At the PBEsol level, In4SiC4 [P63mc, hexagonal] shows a lowest q = 0 optical phonon frequency ν_opt (minus sign if imaginary) of 34.18 cm^-1.